Calculated properties

HSE gives a Si dangling bond (backed by three O) near the interface of SiO2 on Si(001) (3.1 Å into the amorphous SiO2 from interface 1, total charge 0, reaction: Si• + NH3 → Si-NH2 + H) (remark: one path at one site in one model; the bonds that change differ from those named; not checked against measurements) an apparent activation energy relative to the separated neutral dangling bond and gas-phase NH₃ of 0.15 eV.

r²SCAN predicts that a Si dangling-bond defect (nearest neighbors: two O, one Si) near the Si₀.₇₅Ge₀.₂₅(110)/SiO₂ interface with the Si₀.₇₅Ge₀.₂₅ epitaxially strained to Si (1.4 Å into the amorphous SiO2 from interface 1, total charge 0, reaction: Si• + NH3 → Si-NH2 + H) (remark: one path at one site in one model; the bonds that change differ from those named; the released atom ends up bonded, not free; only one step of a longer route, starting from an intermediate; not checked against measurements) has an apparent activation energy relative to the separated neutral dangling bond and gas-phase NH₃ of 0.30 eV.

HISS gives an In dangling bond (backed by two As and one O) near the interface of HfO2 on In-terminated InAs(001) (0.3 Å into the InAs from interface 1, the upper cation-terminated (001) face of InAs against HfO2, total charge 0, reaction: In• + NH3 → In-NH2 + H) (remark: one path at one site in one model; the released atom ends up bonded, not free; not checked against measurements) an apparent activation energy relative to the separated neutral dangling bond and gas-phase NH₃ of 2.03 eV and a ΔEFS vs. DB⁰ + NH₃(g) of 1.05 eV.

HISS predicts that a threefold-coordinated Ga atom with one dangling bond and three N neighbours, near the interface between HfO₂ and GaN(0001) (0.7 Å into the GaN from interface 1, the Ga face, (0001), of GaN against HfO2, total charge 0, reaction: Ga• + NH3 → Ga-NH2 + H) (remark: one path at one site in one model; the released atom ends up bonded, not free; the path may cross electronic states; an end point may not be fully relaxed; may include a change elsewhere in the stack; more than one step, with one saddle converged; not checked against measurements) has an apparent activation energy relative to the separated neutral dangling bond and gas-phase NH₃ of 1.01 eV.